Task: estimate the r²SCAN result for diffusion of the pair of substitutional B and a vacancy on Si sites along the (103)[010] symmetric tilt grain boundary in C11b WSi2 (remark: not checked against measurements).
Answer: segregation energy of the defect from the WSi2 lattice interior (negative = trapped at the boundary) -2.03 eV